First-principles data

According to HSE06, the (10-10) Sr2RuGa3 surface (space group P6_3/mmc, hexagonal) (5.0 Å thick film) has a density of states N(E) averaged over approximately EF ± 0.2 eV of 0.532 states/eV per atom.
At the optB86b-vdW level, the (001) NbRhPt3 surface (space group Cmcm, orthorhombic) (7.7 Å thick film) shows a density of states N(E) averaged over approximately EF ± 0.2 eV of 0.842 states/eV per atom.
According to optB88-vdW, a film with its surfaces parallel to the (010) planes of AgIn5 (about 13 Å thick, with gallium in place of the outermost indium) (remark: doubtful) has a density of states N(E) averaged over approximately EF ± 0.2 eV of 0.434 states/eV per atom.
According to r²SCAN+SOC, the (10-10) ordered W0.625Mo0.375 surface (space group R32, rhombohedral) (4.1 Å thick film) has a density of states N(E) averaged over approximately EF ± 0.2 eV of 0.944 states/eV per atom.
According to PBEsol, the (001) Ti6Co5Cu surface (space group Immm, orthorhombic) (6.3 Å thick film) has a density of states N(E) averaged over approximately EF ± 0.2 eV of 0.916 states/eV per atom and a maximum site-projected spin moment of 0.000 μB.
At the r²SCAN+rVV10 level, the (100) LaPdNiSb2 surface (space group P4/nmm, tetragonal) (6.8 Å thick film) (remark: doubtful) shows a density of states N(E) averaged over approximately EF ± 0.2 eV of 0.499 states/eV per atom.
According to HSE06, a film with its surfaces parallel to the (100) planes of Pt2Pd2Sn (~9 Å thick ({100} of the parent tetragonal lattice), outermost Pd replaced by Cu) has a density of states N(E) averaged over approximately EF ± 0.2 eV of 0.305 states/eV per atom.
At the LDA level, the (100) Ca3Al2Si2 surface (space group Immm, orthorhombic) (10.2 Å thick film) shows a density of states N(E) averaged over approximately EF ± 0.2 eV of 0.800 states/eV per atom.
According to r2SCAN, RhSn2 (space group I4/mcm, tetragonal) has a density of states N(E) averaged over approximately EF ± 0.2 eV of 0.379 states/eV per atom.
At the HSE06 level, the (010) Cu2AsSe2S surface (space group Cmc2_1, orthorhombic) (11.0 Å thick film) shows a density of states N(E) averaged over approximately EF ± 0.2 eV of 0.435 states/eV per atom.
According to LDA (VWN), RuIr4 (space group I4/m, tetragonal) has a density of states N(E) averaged over approximately EF ± 0.2 eV of 0.898 states/eV per atom.
At the PBEsol level, cherepanovite (RhAs) shows a density of states N(E) averaged over approximately EF ± 0.2 eV of 0.484 states/eV per atom.